DFT results

Crystal	Space group	Case	Functional	Remark	Principal ¹⁷O hyperfine value (smallest in size) [MHz]	Principal ¹⁷O hyperfine value (middle in size) [MHz]	Principal ¹⁷O hyperfine value (largest in size) [MHz]	Core-polarization part of the isotropic ¹⁷O hyperfine coupling [MHz]
alpha-Al2O3	#167	gallium–yttrium defect pair (GaAl–YAl), charge +1, spin 1/2, about C1 symmetry, nucleus: O with 2 Al at 1.86 to 1.94 Å, 1 Ga at 1.94 Å and 1 Y at 2.13 Å, 2.32 Å from the atom with the most spin	HSE06	-	-6.89	-7.27	-75.3	18.6
InGaZnO4	#10	substitutional tungsten impurity at the indium site (WIn), Ga and Zn ordered in rows, charge +1, spin 1, on the In site with 6 O at a mean 2.19 Å, about C2h symmetry, nucleus: O with 1 Ga at 1.99 Å, 1 W at 2.12 Å and 2 In at 2.24 Å, 2.12 Å from the atom with the most spin, mean of 2 alike	HSE06	sensitive to the k-mesh	-1.02	-1.55	3.91	-0.02
m-HfO2	-	carbon–indium defect pair (CO–InHf), charge 0, spin 1/2, on the O site with 3 Hf at a mean 2.08 Å, about C1 symmetry, nucleus: O with 4 Hf at 2.12 to 2.26 Å, 2.64 Å from the atom with the most spin	HSE06	-	-8.26	-8.40	-17.7	2.21
cubic Y2O3	-	calcium–hafnium defect pair (CaY–HfY), charge +1, spin 1/2, on the Y site with 6 O at a mean 2.28 Å and the Y site with 6 O at a mean 2.28 Å, about C1 symmetry, nucleus: O with 4 Y at 2.26 to 2.35 Å, 2.83 Å from the atom with the most spin	HSE06	-	3.21	3.30	-32.2	10.1